DFT-PBEsol run on Ti4Bi2Sb5As in Amm2, -2.4% biaxial strain in the (010) plane finished: density of states within about 0.4 eV of the Fermi level = 0.437 states/eV per atom, energy relative to the unstrained cell = 16.01 meV/atom, mean in-plane stress, positive in tension = -5.210 GPa
DFT-PBEsol run on ordered NbAs0.125P0.875 in Cmm2, no. 35, P = 6 GPa finished: lowest optical phonon at the zone centre (negative if imaginary) = 93.29 cm⁻¹
DFT-PBEsol run on SnCd2Mg in P4/mmm, no. 123 finished: formation energy = -0.07 eV per atom
PET-OMat-S (machine-learned potential) run on cristobalite-type AlPO4 in I-4, no. 82, biaxially strained by -1% in the (001) plane finished: energy relative to the unstrained cell = 0.427 meV/atom, mean in-plane stress, positive in tension = -0.435 GPa
DFT-r2SCAN run on BeZnSe2 in I-42d, no. 122, [110], [001] shear strain component = +4.5% finished: static dielectric constant = 8.7
DFT-PBEsol run on GaHf2C in R-3m, no. 166, [11-20] axis strained uniaxially by -1.5% finished: volume = 15.7 Å³ per atom
DFT (LDA) run on NiIrMo2 in Cmmm, no. 65 finished: volume = 13.5 Å³ per atom
PET-OMat-S (machine-learned potential) run on ordered Ti1.5Hf0.5Cu in P4/mmm, no. 123 finished: elastic constant C44 = 72.83 GPa, Poisson's ratio (Hill average) = 0.330, longitudinal speed of sound in a polycrystal = 4.730 km/s, transverse speed of sound in a polycrystal = 2.382 km/s, elastic Debye temperature = 313.8 K
DFT-r2SCAN run on Ga5P2Sb3 in R3m (remark: doubtful) finished: lattice thermal conductivity along the c axis at 300 K = 13.68 W/(m K)
DFT-r2SCAN run on Fe3Cd in Cmmm (remark: doubtful: a reported test of magnetic order or of stability may not show what is said of it) finished: magnetic moment = 2.03 μB per atom
PET-MAD-S 1.6 (machine-learned potential) run on MgPb3Se4 in R-3m, no. 166 finished: volume = 27.2 Å³ per atom
DFT-HSE06 run on AuRb3I2 in I4/mmm, no. 139 finished: elastic constant C33 = 22.37 GPa, elastic constant C44 = 3.05 GPa, Poisson's ratio (Hill average) = 0.279, longitudinal speed of sound in a polycrystal = 2.031 km/s, transverse speed of sound in a polycrystal = 1.125 km/s, elastic Debye temperature = 101.4 K
Stillinger-Weber (force field) run on HgZn2STe2 in Imm2, no. 44 finished: lowest optical phonon at the zone centre (negative if imaginary) = 56.96 cm⁻¹
DFT-r2SCAN run on Hg5CdS2Se4 in P1, no. 1, biaxially strained by +0.5% in the (001) plane finished: lattice constant a = 7.487 Å, lattice constant b = 7.491 Å, lattice constant c = 7.439 Å, density = 7.303 g/cm³, mean distance to the nearest neighbour = 2.603 Å, shortest distance from Se to its first shell of neighbours = 2.665 Å
SOGGA run on TaHfN in Pmn21, no. 31 finished: volume = 13.8 Å³ per atom
DFT-HSE06 run on VMoSe4 in P-6m2, no. 187 finished: largest spin moment on one atom = 1.252 μB
DFT-r2SCAN run on HgSnS2 in R3m, no. 160 finished: formation energy = -0.26 eV per atom
DFT-PBEsol run on HfCu2S3 in C2/m, no. 12 (remark: doubtful) finished: hole mass (harmonic mean over directions) = 0.923 m_e
DFT-PBEsol run on Al5PSb4 in I-4, -2.4% biaxial strain in the (001) plane (remark: without LO-TO splitting) finished: highest zone-center phonon = 406 cm⁻¹
CHGNet 0.3.0 (machine-learned potential) run on ordered GaP0.25Sb0.75 in Cm, no. 8, biaxially strained by -0.8% in the (001) plane finished: volume = 26.9 Å³ per atom
PET-OMat-S (machine-learned potential) run on Al2RuW in P4/mmm, no. 123 finished: elastic constant C44 = 96.99 GPa, Poisson's ratio (Hill average) = 0.388, longitudinal speed of sound in a polycrystal = 5.048 km/s, transverse speed of sound in a polycrystal = 2.158 km/s, elastic Debye temperature = 296.2 K
MACE-MPA-0 (machine-learned potential) run on A15 SnNb3, [111] axis strained uniaxially by -1% finished: energy relative to the unstrained cell = 1.001 meV/atom, uniaxial stress, positive in tension = -1.698 GPa
PBEsol+DMFT run on full-Heusler Co2MnGe, P = 2.5 GPa finished: largest lasting moment of a d shell in the paramagnet = 3.378 μB, largest instantaneous moment of a d shell = 3.562 μB
DFT-r2SCAN run on Ga4Ta2Y in I4/mmm, no. 139 finished: density of states within about 0.2 eV of the Fermi level = 0.369 states/eV per atom
PET-OMat-S (machine-learned potential) run on Ge3N4 in I-43d, no. 220 finished: mean lattice thermal conductivity at 300 K = 64.38 W/(m K), mean lattice thermal conductivity at 300 K with a single isotope of each element = 74.03 W/(m K)
rev-vdW-DF2 run on MgTe in R-3m finished: lowest optical phonon at the zone centre (negative if imaginary) = 60.37 cm⁻¹
SOGGA run on AgCuBa in Amm2, no. 38 finished: computed band gap = 0.00 eV
PET-OMat-S (machine-learned potential) run on Zn3NiMg2 in R-3m, no. 166 finished: volume = 15.4 Å³ per atom
MS1 run on Ti7GaN2 in Fm-3m finished: density of states within about 0.2 eV of the Fermi level = 1.011 states/eV per atom
DFT-HSE06 run on Ag3Zr2 in P4/nmm, no. 129, biaxially strained by +2% in the (100) plane finished: density of states within about 0.2 eV of the Fermi level = 0.468 states/eV per atom, mean in-plane stress, positive in tension = 1.700 GPa
DFT-HSE06 run on MgHgZnSe3 in P3m1, -1% biaxial strain in the (11-20) plane finished: lowest optical phonon at the zone centre (negative if imaginary) = 30.53 cm⁻¹
DFT-PBEsol run on ZnAs2 in I4122 finished: formation energy = -0.05 eV per atom; vs measured: ZnAs2 (P21/c): formation enthalpy -7.6 kcal/mol (298 K)